Computed values

rVV10 gives ReNb₂S₂Se₄ (space group #156) a net magnetic moment μ of 0.1 μ_B/atom.
DFT-PBEsol gives PdCuIn₄ (space group #123) a Hill-averaged shear modulus GH of 30.51 GPa, a Young's modulus E in the Hill approximation of 81.31 GPa, a stiffness matrix element C11 of 116.4 GPa, a stiffness matrix element C12 of 62.80 GPa, a stiffness matrix element C13 of 61.86 GPa and a stiffness matrix element C33 of 123.0 GPa.
DFT-PBEsol predicts that KLiTe (space group #194) has a Debye temperature from elastic constants of 222.1 K.
DFT-r2SCAN predicts that Sc₂GeTe (space group #166) has a volumetric mass density of 5.149 g/cm^3, an average nearest-neighbor distance of 2.800 Å, a length of lattice vector a of 4.012 Å, a cell length c of 20.14 Å and a min. NN distance for Sc of 2.735 Å.
DFT-r2SCAN predicts that Al₅N₂P₃ (space group #160) (-0.8% [112̄0] uniaxial strain) has a cell length c of 44.35 Å, a volumetric mass density of 2.643 g/cm^3, an average nearest-neighbor distance of 2.084 Å, a shortest N–X distance (X in the first shell) of 1.893 Å, a largest N–ligand distance in the first coordination shell of 2.129 Å and an avg. transverse strain εT of 0.198 %.
DFT-r2SCAN gives HfWSi (space group #62) an electronic DOS in a window of about ±0.4 eV centered on the Fermi energy of 0.375 states/eV per atom, a Hill-averaged shear modulus GH of 118.1 GPa, a Young's modulus E in the Hill approximation of 298.9 GPa, a ν_VRH of 0.266, a longitudinal wave speed cL in a polycrystal of 5.304 km/s and a transverse sound velocity vt of the polycrystalline aggregate of 2.995 km/s.
DFT-r2SCAN gives NaSbSe2 (space group R-3m) (remark: without LO-TO splitting) a highest optical phonon frequency at Γ of 193 cm-1.
DFT-HSE06 gives CGe2Si5 (space group Pmm2) (remark: without LO-TO splitting) a highest optical phonon frequency at Γ of 599 cm-1.